[r²SCAN+rVV10] (101)-oriented alpha-cristobalite SiO₂ with 4.9 Q3 Si-OH surface sites per nm², band of the bend of OH bonded to Si (mixed with the Si-O stretch of OH bonded to Si; 2 modes per cell) at the reacting site after the step O-H* + SiH3(NiPr2) → O-SiH3* + HNiPr2, in-plane cell area of 1.6 nm² (remark: the product may have lower forms): relative weight of the specified vibration in the band = 64 %